First-principles data

At the r²SCAN level, NaLaGe (space group Pnma) shows a formation energy from the elements of -0.58 eV per atom.

At the r²SCAN level, TaMoB2 (space group Amm2) shows a formation energy from the elements of -0.71 eV per atom.

At the HSE06 level, Ba7HfSn6O21 (space group P4/mmm, #123) shows a formation energy from the elements of -2.43 eV per atom.

At the r²SCAN level, fluorite-type BaCl2 shows a formation energy from the elements of -2.95 eV per atom. As measured, BaCl2 (Pnma) has a formation enthalpy of -855 kJ/mol (298 K).